{"compound": "Sr3Al2Sn2", "space_group": "Immm", "system": "r2SCAN structure, axes a < b < c", "method": "DFT (PBEsol)", "ballistic conductance per area (across the (111) plane) [×10¹⁵ S/m²]": 0.212}
{"compound": "Pd3B", "space_group": "Pnma", "system": "geometry optimized at the r²SCAN level, axis convention c < a < b", "method": "DFT (PBEsol)", "ballistic conductance per area (across the (001) plane) [×10¹⁵ S/m²]": 0.610, "ballistic conductance per area (across the (100) plane) [×10¹⁵ S/m²]": 0.438, "ballistic conductance per area (across the (010) plane) [×10¹⁵ S/m²]": 0.608, "ballistic conductance per area (across the (110) plane) [×10¹⁵ S/m²]": 0.520, "ballistic conductance per area (across the (101) plane) [×10¹⁵ S/m²]": 0.556, "ballistic conductance per area (across the (011) plane) [×10¹⁵ S/m²]": 0.629}
{"compound": "YNiAl2", "space_group": "Cmcm", "system": "crystal structure from r2SCAN, cell edges a, c, b in order of increasing length", "method": "DFT (PBEsol)", "ballistic conductance per area (across the (001) plane) [×10¹⁵ S/m²]": 0.305, "ballistic conductance per area (across the (100) plane) [×10¹⁵ S/m²]": 0.523, "ballistic conductance per area (across the (010) plane) [×10¹⁵ S/m²]": 0.358, "ballistic conductance per area (across the (110) plane) [×10¹⁵ S/m²]": 0.519, "ballistic conductance per area (across the (101) plane) [×10¹⁵ S/m²]": 0.488, "ballistic conductance per area (across the (011) plane) [×10¹⁵ S/m²]": 0.367}
{"compound": "D88 Zr5Si3", "system": "r2SCAN-relaxed structure", "method": "HSE06 hybrid DFT", "ballistic conductance per area (across the (0001) plane) [×10¹⁵ S/m²]": 0.315, "ballistic conductance per area (across the (10-10) plane) [×10¹⁵ S/m²]": 0.220, "ballistic conductance per area (across the (11-20) plane) [×10¹⁵ S/m²]": 0.222, "ballistic conductance per area (across the (10-11) plane) [×10¹⁵ S/m²]": 0.298}
{"compound": "CsAuCl3", "space_group": "Pm-3m", "system": "r2SCAN structure", "method": "r2SCAN with spin–orbit coupling", "remark": "without dispersion, so weakly bound layers or chains may lie too far apart", "ballistic conductance per area (across the (001) plane) [×10¹⁵ S/m²]": 0.210, "ballistic conductance per area (across the (110) plane) [×10¹⁵ S/m²]": 0.248, "ballistic conductance per area (across the (111) plane) [×10¹⁵ S/m²]": 0.259}
{"compound": "LiLaBi2", "space_group": "P4/nmm", "system": "r2SCAN-relaxed structure", "method": "LAK", "remark": "without dispersion, so weakly bound layers or chains may lie too far apart", "ballistic conductance per area (across the (001) plane) [×10¹⁵ S/m²]": 0.0988, "ballistic conductance per area (across the (100) plane) [×10¹⁵ S/m²]": 0.380, "ballistic conductance per area (across the (110) plane) [×10¹⁵ S/m²]": 0.334, "ballistic conductance per area (across the (101) plane) [×10¹⁵ S/m²]": 0.355, "ballistic conductance per area (across the (111) plane) [×10¹⁵ S/m²]": 0.323}
{"compound": "D011 Al3Ni", "method": "r2SCAN with spin–orbit coupling", "remark": "not checked against measurements", "ballistic conductance per area (across the (001) plane) [×10¹⁵ S/m²]": 0.479, "ballistic conductance per area (across the (100) plane) [×10¹⁵ S/m²]": 0.429, "ballistic conductance per area (across the (010) plane) [×10¹⁵ S/m²]": 0.541, "ballistic conductance per area (across the (110) plane) [×10¹⁵ S/m²]": 0.495, "ballistic conductance per area (across the (101) plane) [×10¹⁵ S/m²]": 0.461, "ballistic conductance per area (across the (011) plane) [×10¹⁵ S/m²]": 0.493}
{"compound": "Au2ScAl", "space_group": "Fm-3m", "system": "r2SCAN-relaxed structure", "method": "LAK", "ballistic conductance per area (across the (001) plane) [×10¹⁵ S/m²]": 0.677, "ballistic conductance per area (across the (110) plane) [×10¹⁵ S/m²]": 0.701, "ballistic conductance per area (across the (111) plane) [×10¹⁵ S/m²]": 0.748}
{"compound": "ScGe", "space_group": "Cmcm", "system": "geometry optimized at the r²SCAN level, axis convention c < a < b", "method": "HSE06 hybrid DFT", "ballistic conductance per area (across the (111) plane) [×10¹⁵ S/m²]": 0.562}
{"compound": "A15 Mo3Ge", "space_group": "Pm-3n", "system": "r2SCAN-relaxed structure", "method": "r2SCAN meta-GGA", "ballistic conductance per area (across the (001) plane) [×10¹⁵ S/m²]": 0.820, "ballistic conductance per area (across the (110) plane) [×10¹⁵ S/m²]": 0.783, "ballistic conductance per area (across the (111) plane) [×10¹⁵ S/m²]": 0.784}
{"compound": "MoCoB", "space_group": "Pnma", "system": "after r2SCAN structural relaxation, unit cell with b < a < c", "method": "r2SCAN meta-GGA", "ballistic conductance per area (across the (001) plane) [×10¹⁵ S/m²]": 0.185, "ballistic conductance per area (across the (100) plane) [×10¹⁵ S/m²]": 0.191, "ballistic conductance per area (across the (010) plane) [×10¹⁵ S/m²]": 0.256, "ballistic conductance per area (across the (110) plane) [×10¹⁵ S/m²]": 0.241, "ballistic conductance per area (across the (101) plane) [×10¹⁵ S/m²]": 0.192, "ballistic conductance per area (across the (011) plane) [×10¹⁵ S/m²]": 0.251}
{"compound": "D022-TiGa3", "system": "r2SCAN-relaxed structure", "method": "r2SCAN with spin–orbit coupling", "ballistic conductance per area (across the (001) plane) [×10¹⁵ S/m²]": 0.495, "ballistic conductance per area (across the (100) plane) [×10¹⁵ S/m²]": 0.547, "ballistic conductance per area (across the (110) plane) [×10¹⁵ S/m²]": 0.498, "ballistic conductance per area (across the (101) plane) [×10¹⁵ S/m²]": 0.548, "ballistic conductance per area (across the (111) plane) [×10¹⁵ S/m²]": 0.504}
{"compound": "Ba2Pd", "space_group": "Pnma", "system": "r2SCAN structure, axes b < a < c", "method": "r2SCAN meta-GGA", "ballistic conductance per area (across the (001) plane) [×10¹⁵ S/m²]": 0.147, "ballistic conductance per area (across the (100) plane) [×10¹⁵ S/m²]": 0.255, "ballistic conductance per area (across the (010) plane) [×10¹⁵ S/m²]": 0.238, "ballistic conductance per area (across the (110) plane) [×10¹⁵ S/m²]": 0.257, "ballistic conductance per area (across the (101) plane) [×10¹⁵ S/m²]": 0.230, "ballistic conductance per area (across the (011) plane) [×10¹⁵ S/m²]": 0.221}
{"compound": "YNi4B", "space_group": "P6/mmm", "system": "r2SCAN-relaxed structure", "method": "HSE06 hybrid DFT", "ballistic conductance per area (across the (0001) plane) [×10¹⁵ S/m²]": 0.600, "ballistic conductance per area (across the (10-10) plane) [×10¹⁵ S/m²]": 0.292, "ballistic conductance per area (across the (11-20) plane) [×10¹⁵ S/m²]": 0.297, "ballistic conductance per area (across the (10-11) plane) [×10¹⁵ S/m²]": 0.438}
{"compound": "AlB2-type MgB2", "space_group": "P6/mmm", "system": "r2SCAN structure", "method": "r2SCAN meta-GGA", "ballistic conductance per area (across the (0001) plane) [×10¹⁵ S/m²]": 0.685, "ballistic conductance per area (across the (10-10) plane) [×10¹⁵ S/m²]": 0.837, "ballistic conductance per area (across the (11-20) plane) [×10¹⁵ S/m²]": 0.840, "ballistic conductance per area (across the (10-11) plane) [×10¹⁵ S/m²]": 0.803}
{"compound": "NaTl", "space_group": "P6_3/mmc", "system": "r2SCAN-relaxed structure", "method": "LAK", "ballistic conductance per area (across the (0001) plane) [×10¹⁵ S/m²]": 0.0512, "ballistic conductance per area (across the (10-10) plane) [×10¹⁵ S/m²]": 0.157, "ballistic conductance per area (across the (11-20) plane) [×10¹⁵ S/m²]": 0.162, "ballistic conductance per area (across the (10-11) plane) [×10¹⁵ S/m²]": 0.146}
{"compound": "Ru", "method": "LAK", "remark": "not checked against measurements", "ballistic conductance per area (across the (0001) plane) [×10¹⁵ S/m²]": 1.69, "ballistic conductance per area (across the (10-10) plane) [×10¹⁵ S/m²]": 1.42, "ballistic conductance per area (across the (11-20) plane) [×10¹⁵ S/m²]": 1.48, "ballistic conductance per area (across the (10-11) plane) [×10¹⁵ S/m²]": 1.63, "ballistic conductance per area (mean over all planes) [×10¹⁵ S/m²]": 1.63}
{"compound": "TaFeP", "space_group": "Pnma", "system": "after r2SCAN structural relaxation, unit cell with b < a < c", "method": "r2SCAN with spin–orbit coupling", "ballistic conductance per area (across the (001) plane) [×10¹⁵ S/m²]": 0.175, "ballistic conductance per area (across the (100) plane) [×10¹⁵ S/m²]": 0.166, "ballistic conductance per area (across the (010) plane) [×10¹⁵ S/m²]": 0.217, "ballistic conductance per area (across the (110) plane) [×10¹⁵ S/m²]": 0.201, "ballistic conductance per area (across the (101) plane) [×10¹⁵ S/m²]": 0.175, "ballistic conductance per area (across the (011) plane) [×10¹⁵ S/m²]": 0.211}
{"compound": "Ca3Pd", "space_group": "Pnma", "system": "geometry optimized at the r²SCAN level, axis convention c < a < b", "method": "HSE06 hybrid DFT", "ballistic conductance per area (across the (111) plane) [×10¹⁵ S/m²]": 0.303}
{"compound": "Na2In", "space_group": "C2221", "system": "r2SCAN structure, axes a < c < b", "method": "LAK", "remark": "its Fermi surface is small, so slight doping could change this greatly", "ballistic conductance per area (across the (001) plane) [×10¹⁵ S/m²]": 0.0347, "ballistic conductance per area (across the (100) plane) [×10¹⁵ S/m²]": 0.0341, "ballistic conductance per area (across the (010) plane) [×10¹⁵ S/m²]": 0.0306, "ballistic conductance per area (across the (110) plane) [×10¹⁵ S/m²]": 0.0332, "ballistic conductance per area (across the (101) plane) [×10¹⁵ S/m²]": 0.0350, "ballistic conductance per area (across the (011) plane) [×10¹⁵ S/m²]": 0.0351}
{"compound": "Pt5GaP", "space_group": "P4/mmm", "system": "r2SCAN-relaxed structure", "method": "DFT (PBEsol)", "remark": "the lattice has imaginary phonons at 295 K in one or more functionals", "ballistic conductance per area (across the (001) plane) [×10¹⁵ S/m²]": 0.210, "ballistic conductance per area (across the (100) plane) [×10¹⁵ S/m²]": 0.184, "ballistic conductance per area (across the (110) plane) [×10¹⁵ S/m²]": 0.190, "ballistic conductance per area (across the (101) plane) [×10¹⁵ S/m²]": 0.200, "ballistic conductance per area (across the (111) plane) [×10¹⁵ S/m²]": 0.196}
{"compound": "fcc ScH2", "system": "r2SCAN-relaxed structure", "method": "HSE06 hybrid DFT", "ballistic conductance per area (across the (001) plane) [×10¹⁵ S/m²]": 0.544, "ballistic conductance per area (across the (110) plane) [×10¹⁵ S/m²]": 0.587, "ballistic conductance per area (across the (111) plane) [×10¹⁵ S/m²]": 0.621}
{"compound": "Lu2AlSi2", "space_group": "Immm", "system": "r2SCAN-relaxed structure, a < b < c", "method": "r2SCAN with spin–orbit coupling", "ballistic conductance per area (across the (001) plane) [×10¹⁵ S/m²]": 0.332, "ballistic conductance per area (across the (100) plane) [×10¹⁵ S/m²]": 0.444, "ballistic conductance per area (across the (010) plane) [×10¹⁵ S/m²]": 0.649, "ballistic conductance per area (across the (110) plane) [×10¹⁵ S/m²]": 0.528, "ballistic conductance per area (across the (101) plane) [×10¹⁵ S/m²]": 0.433, "ballistic conductance per area (across the (011) plane) [×10¹⁵ S/m²]": 0.583}
{"compound": "D019 MoIr3", "system": "r2SCAN-relaxed structure", "method": "r2SCAN with spin–orbit coupling", "ballistic conductance per area (across the (0001) plane) [×10¹⁵ S/m²]": 0.731, "ballistic conductance per area (across the (10-10) plane) [×10¹⁵ S/m²]": 0.717, "ballistic conductance per area (across the (11-20) plane) [×10¹⁵ S/m²]": 0.708, "ballistic conductance per area (across the (10-11) plane) [×10¹⁵ S/m²]": 0.804}
{"compound": "LiPtGa2", "space_group": "Fm-3m", "method": "TASK", "remark": "not checked against measurements", "ballistic conductance per area (across the (001) plane) [×10¹⁵ S/m²]": 0.712, "ballistic conductance per area (across the (110) plane) [×10¹⁵ S/m²]": 0.695, "ballistic conductance per area (across the (111) plane) [×10¹⁵ S/m²]": 0.727, "ballistic conductance per area (mean over all planes) [×10¹⁵ S/m²]": 0.711}
{"compound": "Hf2Cd", "space_group": "I4/mmm", "system": "r2SCAN-relaxed structure", "method": "DFT (PBEsol)", "ballistic conductance per area (across the (001) plane) [×10¹⁵ S/m²]": 0.354, "ballistic conductance per area (across the (100) plane) [×10¹⁵ S/m²]": 0.475, "ballistic conductance per area (across the (110) plane) [×10¹⁵ S/m²]": 0.523, "ballistic conductance per area (across the (101) plane) [×10¹⁵ S/m²]": 0.474, "ballistic conductance per area (across the (111) plane) [×10¹⁵ S/m²]": 0.522}
{"compound": "C54 TiGe2", "system": "cell axes in order of increasing length a, b, c", "method": "LAK", "remark": "not checked against measurements", "ballistic conductance per area (across the (001) plane) [×10¹⁵ S/m²]": 0.475, "ballistic conductance per area (across the (100) plane) [×10¹⁵ S/m²]": 0.580, "ballistic conductance per area (across the (010) plane) [×10¹⁵ S/m²]": 0.502, "ballistic conductance per area (across the (110) plane) [×10¹⁵ S/m²]": 0.560, "ballistic conductance per area (across the (101) plane) [×10¹⁵ S/m²]": 0.549, "ballistic conductance per area (across the (011) plane) [×10¹⁵ S/m²]": 0.532}
{"compound": "Lu5Ge3C", "space_group": "P63/mcm", "system": "r2SCAN structure", "method": "r2SCAN with spin–orbit coupling", "ballistic conductance per area (across the (0001) plane) [×10¹⁵ S/m²]": 0.406, "ballistic conductance per area (across the (10-10) plane) [×10¹⁵ S/m²]": 0.172, "ballistic conductance per area (across the (11-20) plane) [×10¹⁵ S/m²]": 0.171, "ballistic conductance per area (across the (10-11) plane) [×10¹⁵ S/m²]": 0.330}
{"compound": "RhB", "space_group": "P6_3/mmc", "system": "r2SCAN-relaxed structure", "method": "DFT (PBEsol)", "ballistic conductance per area (across the (0001) plane) [×10¹⁵ S/m²]": 0.495, "ballistic conductance per area (across the (10-10) plane) [×10¹⁵ S/m²]": 0.354, "ballistic conductance per area (across the (11-20) plane) [×10¹⁵ S/m²]": 0.361, "ballistic conductance per area (across the (10-11) plane) [×10¹⁵ S/m²]": 0.427}
{"compound": "Li2CuSn2", "space_group": "I4_1/amd", "system": "r2SCAN-relaxed structure", "method": "HSE06 hybrid DFT", "ballistic conductance per area (across the (001) plane) [×10¹⁵ S/m²]": 0.359, "ballistic conductance per area (across the (100) plane) [×10¹⁵ S/m²]": 0.440, "ballistic conductance per area (across the (110) plane) [×10¹⁵ S/m²]": 0.438, "ballistic conductance per area (across the (101) plane) [×10¹⁵ S/m²]": 0.440, "ballistic conductance per area (across the (111) plane) [×10¹⁵ S/m²]": 0.438}
{"compound": "Y2RhSi3", "space_group": "P63/mmc", "system": "r2SCAN structure", "method": "r2SCAN meta-GGA", "ballistic conductance per area (across the (0001) plane) [×10¹⁵ S/m²]": 0.265, "ballistic conductance per area (across the (10-10) plane) [×10¹⁵ S/m²]": 0.227, "ballistic conductance per area (across the (11-20) plane) [×10¹⁵ S/m²]": 0.225, "ballistic conductance per area (across the (10-11) plane) [×10¹⁵ S/m²]": 0.253}
{"compound": "Ta3AlC2 MAX phase", "method": "RPBE", "remark": "not checked against measurements", "ballistic conductance per area (across the (0001) plane) [×10¹⁵ S/m²]": 0.0870, "ballistic conductance per area (across the (10-10) plane) [×10¹⁵ S/m²]": 0.106, "ballistic conductance per area (across the (11-20) plane) [×10¹⁵ S/m²]": 0.107, "ballistic conductance per area (across the (10-11) plane) [×10¹⁵ S/m²]": 0.106, "ballistic conductance per area (mean over all planes) [×10¹⁵ S/m²]": 0.101}